Calculated properties

At the PBEsol level, CuBeS₂ (P4̄m2, #115) shows a lowest q = 0 optical phonon frequency ν_opt (minus sign if imaginary) of 152.4 cm-1.
According to PBEsol on HSE06 bands + spin-orbit coupling, lithium arsenide (Fm3̄m, #225) has an orientation-averaged electron mobility at 300 K of 105.8 cm² V⁻¹ s⁻¹ and an orientation-averaged mobility of holes at 300 K of 53.32 cm² V⁻¹ s⁻¹.
According to PBEsol, RuIrAgMo (P3m1) has a resistivity ρ at 300 K of 15.0 uOhm cm.
According to PBEsol, AlInO₃ (R3m, #160) (biaxial ε_∥ = -2.4%, (0001) plane) has a C33 of 353.0 GPa, a C44 of 105.3 GPa, a strain energy of 15.61 meV per atom, a half-trace of the in-plane stress tensor (compression negative) of -9.629 GPa, a Hill-averaged Poisson ratio of 0.318 and a v_L (polycrystal) of 7.604 km/s.